Calculated properties

According to r²SCAN, vacancy-mediated migration of Al in diniobium nitride (Nb2N) (P-31m) (replacing niobium, with a niobium-site vacancy as its partner) has a QB(Al, TS) from Bader charge analysis of 1.34 e, an Al magnetic moment at the saddle point of 0.0 μ_B, a saddle-point relaxation volume of -4.6 Å3, a minimum Al-N distance at the transition state of 2.04 Å and a minimum Al-Nb distance at the transition state of 2.65 Å.

According to r²SCAN, vacancy-mediated migration of Al in tantalum (Ta) (Im-3m) (replacing tantalum, with a tantalum-site vacancy as its partner) has a QB(Al, TS) from Bader charge analysis of 0.09 e, an Al magnetic moment at the saddle point of 0.0 μ_B, a saddle-point relaxation volume of -8.6 Å3 and a minimum Al-Ta distance at the transition state of 2.78 Å.

At the r²SCAN level, an oxygen divacancy (Va_O–Va_O) in alpha-aluminum oxide (charge state -2) (remark: leaves out electrons in basins with no nucleus) shows a mean Bader charge on 2 Al atoms at 1.2 Å from the defect centre of 1.95 e, a mean Bader charge on 2 O atoms at 2.3 Å from the defect centre of -1.69 e, a mean Bader charge on 2 O atoms at 2.5 Å from the defect centre of -1.69 e, a mean Bader charge on 2 Al atoms at 2.7 Å from the defect centre of 2.44 e, a mean Bader charge on 2 O atoms at 3.0 Å from the defect centre of -1.66 e and a mean Bader charge on 2 Al atoms at 3.1 Å from the defect centre of 1.28 e.

At the r²SCAN level, an extra Al atom in amorphous Si4O5N2 (charge +1, mean over cells) (remark: a learned potential made the glass) shows a Q_Bader(Al) at the initial minimum of the migration path of 2.57 e, a net spin moment at the initial site of the migration path of 0 μ_B, a distance between Al and the closest neighboring atom in the initial configuration for migration of 1.77 Å and a deformation energy of the glass, initial site of the hop of 8.13 eV.

According to r2SCAN on r2SCAN+rVV10 geometries, a surface Al atom (bonded to 6 Al, and to Cl of the adsorbate; 0.6 Å above the adsorbate-free surface's top heavy atom; one of 2 alike) beside the adsorbed product of the step MoCl4* → MoCl3* + Cl* (earlier: MoCl5 dissociates at its bond to Cl) on clean Al(111) surface (0.91 nm⁻² coverage) (remark: the product may have lower forms) has a ground-state QTAIM charge of Al of 0.36 e, a Bader charge of Al with the core hole (hole charge included) of -1.02 e and a difference between the highest and lowest initial-state Al 2p3/2 shifts of like atoms of 0.23 eV.

At the r²SCAN level, Al interstitial in a-Nb2O5 (defect charge +3, energetically preferred site of each cell, arithmetic mean over cells) (remark: a learned potential made the glass) shows an atoms-in-molecules (AIM) charge on Al of 2.59 e and a net spin magnetization of 0 μ_B.

At the r²SCAN level, Al interstitial in a-MgAl2O4 (total charge 0, sample mean over the set of cells) (remark: a learned potential made the glass; charge or spin leaves the guest in some cells) shows a Bader charge of Al at the migration saddle point of 1.11 e, a total magnetisation at the diffusion saddle point of 1 μ_B, a shortest interatomic distance to Al at the migration transition state of 1.78 Å and a strain energy of the glass at the transition state of migration of 5.29 eV.

According to r²SCAN, a vacancy–Al defect pair (Va_O–Al_Zr) in ordered Hf0.5Zr0.5O2 (Pc) (polar orthorhombic phase, Hf and Zr in alternate (001) planes, charge -1, on the O site with 2 Hf at 2.12 to 2.24 Å and 2 Zr at 2.15 to 2.26 Å, atom: Al with 6 O at 1.90 to 2.13 Å, part of the defect) (remark: the vacancy's electrons may be shared out unevenly) has an Al Bader charge q (ground state) of 2.52 e.